- ordered Mo2Sn0.5Ge0.5C (P-6m2), at the lattice parameters of Mo4AlGeC2: DFT (LDA) density of states within about 0.2 eV of the Fermi energy 0.551 states/eV per atom
- RuNbCN (Amm2), at the lattice parameters of RuMoCN: r2SCAN+SOC (remark: doubtful: the average over energy may be far from the value at the Fermi level itself, and can even change the other way) density of states within about 0.2 eV of the Fermi energy 0.464 states/eV per atom
- Ti4ZnInN2 (titanium zinc indium nitride) (P-6m2): DFT-PBEsol density of states within about 0.2 eV of the Fermi energy 0.469 states/eV per atom
- LaAuGe (lanthanum gold germanide) (P-6m2): DFT (LDA) density of states within about 0.2 eV of the Fermi energy 0.698 states/eV per atom, average Fermi velocity 2.967 10⁵ m/s
- GaAl5 intermetallic (P-6m2): r2SCAN+SOC density of states within about 0.2 eV of the Fermi energy 0.348 states/eV per atom
- MgZnGa (I4mm): DFT-PBEsol density of states within about 0.2 eV of the Fermi energy 0.332 states/eV per atom, average Fermi velocity 12.46 10⁵ m/s, elastic stiffness constant C11 57.70 GPa, elastic stiffness constant C12 58.37 GPa, elastic stiffness constant C13 51.05 GPa, elastic stiffness constant C33 66.14 GPa
- HfZrMoGa (P4mm): HISS density of states within about 0.2 eV of the Fermi energy 0.435 states/eV per atom, average Fermi velocity 5.131 10⁵ m/s
- NiCu2In4 (R-3m): LDA (VWN) density of states within about 0.2 eV of the Fermi energy 0.431 states/eV per atom
- MoAl3 intermetallic (P63/mmc), at the lattice parameters of TiAl3: DFT (LDA) density of states within about 0.2 eV of the Fermi energy 0.795 states/eV per atom
- Ni2CuAl3 intermetallic (P-3m1): TM density of states within about 0.2 eV of the Fermi energy 0.260 states/eV per atom
- MgInCu3Ag intermetallic (R3m): HSE12s density of states within about 0.2 eV of the Fermi energy 0.372 states/eV per atom
- Ru3CuAl2 (P4/mmm): optB86b-vdW density of states within about 0.2 eV of the Fermi energy 1.140 states/eV per atom
- CuSn2 intermetallic (Pnnm), at the lattice parameters of AuSn2: DFT-PBEsol density of states within about 0.2 eV of the Fermi energy 0.465 states/eV per atom
- Sr2PdIn3 intermetallic (Cm): DFT-PBEsol density of states within about 0.2 eV of the Fermi energy 0.394 states/eV per atom, G_Hill 21.97 GPa, Hill-averaged Young's modulus 57.14 GPa, isotropically averaged Drude plasma energy 3.264 eV, product of resistivity and electron mean free path, averaged over directions 27.68 10⁻¹⁶ Ω m², Poisson's ratio from the Hill-averaged bulk and shear moduli 0.300
- Ga3SbN3As (P3m1): r2SCAN-L density of states within about 0.2 eV of the Fermi energy 0.248 states/eV per atom
- YRhIn2 (Cmcm): r2SCAN+SOC density of states within about 0.2 eV of the Fermi energy 0.519 states/eV per atom